DFT results

When monoclinic ordered Cs0.5Li0.5PuF4 [P2/m] is calculated with r2SCAN shifted to the HSE06 gap, the refractive index at long wavelengths is 1.53, the electronic permittivity is 2.34, the refractive index at 589 nm is 1.54, the birefringence at long wavelengths is 0.027, the birefringence at 589 nm is 0.031 and the Abbe number is 52.
We ran r2SCAN+rVV10 shifted to the HSE06 gap on trigonal CaCl6LiPu [P-31c] and found that its refractive index at long wavelengths is 1.69, its electronic permittivity is 2.87, its refractive index at 589 nm is 1.71, its birefringence at long wavelengths is 0.025, its birefringence at 589 nm is 0.027 and its Abbe number is 52.